Calculated properties

Formula; Space group; Functional; Remark; Result
LuInB2O6; R-3; DFT-HSE06; -; "hole mass (harmonic mean over directions) 1.478 m_e; energy of mixing from LuBO3 and InBO3 in the R-3c structure -0.445 meV/atom"
Ca2 F2 Li2 Se1 Te1; No. 99; DFT-r2SCAN; doubtful; hole mass (harmonic mean over directions) 0.619 m_e
Rb2 S4 Sn1 Sr1; No. 121; TASK; doubtful; hole mass (harmonic mean over directions) 2.407 m_e
O4 Sc1 V1; No. 13; DFT-r2SCAN; doubtful; hole mass (harmonic mean over directions) 1.452 m_e
Ca1 Li4 Sb2; No. 166; r²SCAN+rVV10; -; hole mass (harmonic mean over directions) 0.294 m_e
BaSrBr2I2; Imma; TASK; -; hole mass (harmonic mean over directions) 1.174 m_e
ordered Cs1.5K0.5LiP; No. 6; vdW-DF; doubtful; hole mass (harmonic mean over directions) 2.159 m_e
ordered MgS0.2Te0.8; No. 44; SCAN+rVV10; -; hole mass (harmonic mean over directions) 0.604 m_e
Ca3HfZr2N6; C2/m; AM05; -; hole mass (harmonic mean over directions) 0.394 m_e
NaSnAs; R3m; DFT (LDA); doubtful: the gap is so narrow that the bands may be inverted; hole mass (harmonic mean over directions) 0.376 m_e
Ba4 Bi1 O8 Ta1; No. 65; BEEF-vdW; doubtful; hole mass (harmonic mean over directions) 0.754 m_e
ordered Ta0.5Nb2.5N5; No. 8; DFT-PBEsol; -; "hole mass (harmonic mean over directions) 0.539 m_e; shear modulus (Hill average) 91.73 GPa; Young's modulus (Hill average) 243.8 GPa; highest zone-centre vibration of the computed cell 840.5 cm⁻¹; energy of mixing from Ta3N5 and Nb3N5 in the Cmcm structure 0.973 meV/atom; Poisson's ratio (Hill average) 0.329"
CaAg2SiS4; I222; DFT-r2SCAN; -; hole mass (harmonic mean over directions) 0.400 m_e
ordered GeAl0.5Ga1.5O4; No. 1; DFT-PBEsol; doubtful; hole mass (harmonic mean over directions) 2.089 m_e
Br2 Cs1 F4 Rb1 Te1; No. 119; DFT-PBEsol; -; "hole mass (harmonic mean over directions) 0.806 m_e; shear modulus (Hill average) 3.51 GPa; Young's modulus (Hill average) 9.66 GPa; highest zone-centre vibration of the computed cell 469.7 cm⁻¹; energy of mixing from Rb2TeF4Br2 and Cs2TeF4Br2 in the I4/mmm structure 2.083 meV/atom; Poisson's ratio (Hill average) 0.378"
As1 P1 Sr2 Zn1; No. 11; r²SCAN+D3(BJ); -; hole mass (harmonic mean over directions) 0.225 m_e